Computed values

According to CCSD(T)//PBE0-D3(BJ), the gas-phase reaction MoF6 + NH3 → MoF5(NH2) + HF (remark: not checked against measurements; the barrier from the reactants' complex may be much higher) has a H_TS − ΣH(separated reactants) at 298 K, one step of 65.7 kJ mol⁻¹.
According to HSE, a nearest-neighbor O(i)–As(Si) pair in alpha-quartz silicon dioxide (space group P3221, no. 154) (charge 0, spin 1/2, about C1 symmetry, nucleus: O with 1 As at 1.72 Å, part of the defect and with the most spin) has a p-projected spin magnetization within the atom's PAW sphere of 0.688 electrons.
At the r²SCAN+rVV10 level, a free-standing (100) slab of antipolar orthorhombic (Pbca) Hf0.5Zr0.5O2 with 6 cation layers (indexed using lattice parameters 10.0, 5.2 and 5.1 Å, alternating planes of hafnium and zirconium, uptake of 1 H2O per 27 Å² cell on each face) (remark: not checked against measurements) shows a mean bond length of surface oxygen with 2 cation neighbours of 1.98 Å, an average Bader charge of 2-fold coordinated surface O of -1.23 e, a mean bond length of surface oxygen with 4 cation neighbours of 2.20 Å, an average Bader charge of 4-fold coordinated surface O of -1.36 e, a mean surface M–(μ_1-OH) distance of 2.04 Å and a mean net Bader charge of OH attached to 1 cation at the surface of -0.67 e.
At the r²SCAN+rVV10 level, perovskite CaTiO3 with 4 Ca replaced by Y and 4 Ti by Al in a supercell of 8 formula units (one special quasirandom structure, stress-free, space group P1) (remark: not checked against measurements) shows an effective coordination number (ECoN) of Y of 7.7, a max. Y displacement from ideal site of 0.35 Å, a mean distance between titanium and its coordinating neighbours of 1.943 Å, a min. Ti bond length of 1.886 Å, an effective coordination number (ECoN) of Ti of 6 and a max. Ti displacement from ideal site of 0.06 Å.